Computed values

r²SCAN predicts that Ba2SrPt2 in C2/m, no. 12 has a field gradient Vzz (Pt) of -18.5 ×10²¹ V/m² and a field gradient's asymmetry (Pt) of 0.25.

r²SCAN gives VPd2Au in Cmcm, no. 63 a field gradient Vzz (Au) of 7.62 ×10²¹ V/m², a field gradient's asymmetry (Au) of 0.46, a quadrupole coupling size (Au) of 101 MHz and a highest NQR line (Au) of 52.1 MHz.

r²SCAN predicts that Ce2NiIr in P21/m, no. 11 has a field gradient Vzz (Ir) of -26.8 ×10²¹ V/m² and a field gradient's asymmetry (Ir) of 0.82.

r²SCAN predicts that SrPtGa3 in I4mm, no. 107 has a field gradient Vzz (Pt) of -3.72 ×10²¹ V/m² and a field gradient's asymmetry (Pt) of 0.00.

r²SCAN predicts that Ta6CrPt in I4/mmm, no. 139 has a field gradient Vzz (Pt) of -4.62 ×10²¹ V/m² and a field gradient's asymmetry (Pt) of 0.00.

r2SCAN+rVV10 predicts that AgAu2AlTe4 in I-42m has a field gradient Vzz (Au) of -2.12 ×10²¹ V/m², a field gradient's asymmetry (Au) of 0.00, a quadrupole coupling size (Au) of 28.0 MHz and a highest NQR line (Au) of 14.0 MHz.

r²SCAN gives CdAu2F8 in P4/mcc a field gradient Vzz (Au) of -22.9 ×10²¹ V/m², a field gradient's asymmetry (Au) of 0.14, a quadrupole coupling size (Au) of 303 MHz and a highest NQR line (Au) of 152 MHz.

r²SCAN predicts that TaNbRuPt in Pmmm, no. 47 has a field gradient Vzz (Pt) of 2.24 ×10²¹ V/m² and a field gradient's asymmetry (Pt) of 0.48.